{"formula": "4H-SiC", "sg": "P63mc", "case": "titanium–nitrogen defect pair (Ti_Si–N_i), 4H, Si(k) site, q = 0, S = 1/2, approx. Cs symmetry", "xc": "PBEsol on HSE06 geometries", "summed spin population Σρ(C) [electrons]": 0.40, "summed spin population Σρ(N) [electrons]": 0.39, "summed spin population Σρ(Si) [electrons]": 0.20, "summed spin population Σρ(Ti) [electrons]": 0.01}